At the PBEsol+DMFT level, O replacing N in NPtRhSr₂ (P4/mmm) (25% O-doped) shows a largest lasting moment of a d shell in the paramagnet of 0.143 μB and a largest instantaneous moment of a d shell of 1.210 μB.

According to PBEsol+DMFT, Mg replacing Mn in AsFeMn (F4̄3m) (1 out of 8) has a largest lasting moment of a d shell in the paramagnet of 3.176 μB and a largest instantaneous moment of a d shell of 3.444 μB.

At the PBEsol+DMFT level, Mg replacing Zn in CuO₈P₂Zn₂ (P1̄) (1 out of 4) shows a largest lasting moment of a d shell in the paramagnet of 0.866 μB and a largest instantaneous moment of a d shell of 0.940 μB.

According to PBEsol+DMFT, Zn substituting for Pt in Fe2Pt2Ni3 (I4/mmm) (1 in 10) has a largest lasting moment of a d shell in the paramagnet of 2.336 μB and a largest instantaneous moment of a d shell of 2.678 μB.

At the PBEsol+DMFT level, Fe replacing Co (site 1 of 4) in Co₉MnV₂ (P4/mmm) (11.1% Fe-doped) shows a largest lasting moment of a d shell in the paramagnet of 1.375 μB and a largest instantaneous moment of a d shell of 2.423 μB.

According to PBEsol+DMFT, S replacing B in AlB2-type B₂Mn (1 out of 16) has a largest lasting moment of a d shell in the paramagnet of 2.301 μB and a largest instantaneous moment of a d shell of 2.870 μB.

According to PBEsol+DMFT, Ga₄Mn (R3̄m) has a largest lasting moment of a d shell in the paramagnet of 0.671 μB and a largest instantaneous moment of a d shell of 1.991 μB.

At the PBEsol+DMFT level, the neutral vanadium vacancy in C₃NTi₂V₂ (R3̄m) (simulation box of 32 atoms) shows a largest lasting moment of a d shell in the paramagnet of 0.118 μB and a largest instantaneous moment of a d shell of 1.724 μB.